{"formula": "AlSi2Zr6", "sg": "P-62m, no. 189", "case": "same cell size and shape as Zr6Ga2Al", "xc": "DFT-PBEsol", "phonon resistivity ρph perpendicular to c at T = 300 K [μΩ-cm]": 160.9, "c-axis electron-phonon resistivity at 300 K [μΩ-cm]": 55.27, "λep": 0.803, "conduction-electron mean free path at 300 K [nm]": 1.909}